{"compound": "BiSb₃Se₂Te₂S₂", "system": "sheet", "method": "PW91", "remark": "doubtful: it includes the strain energy of another functional's geometry", "alloy formation energy referenced to the corresponding BiSb₃Se₂Te₄ and BiSb₃Se₂S₄ sheets [meV/atom]": -3.035}